PBEsol run on ordered BaSn0.5Si0.5S3 (space group C2) finished: harmonic mean of the directional hole effective masses = 1.145 m0, median energy of optical transitions = 5.825 eV
mBEEF run on AlGe2InSr (space group P3m1) finished: density of states within about 0.4 eV of the Fermi energy = 0.102 states/eV per atom
PET-OMat-S (machine-learned potential) run on Ba4Mg5Y (space group P4/mmm) finished: GH = 12.17 GPa, Hill-averaged Young's modulus = 29.76 GPa, elastic modulus C11 = 24.70 GPa, elastic modulus C12 = 13.96 GPa, elastic modulus C13 = 13.62 GPa, elastic modulus C33 = 29.62 GPa
HSE12s run on Ag2CoCu3 (space group P-3m1) (remark: doubtful: the cells may be in different spin or electronic states, so their differences needn't come from the stated change) finished: density of states within about 0.2 eV of the Fermi energy = 0.242 states/eV per atom, electron spin polarization in an energy window around EF = -9.39 %, highest spin moment of any atom = 1.965 Bohr magnetons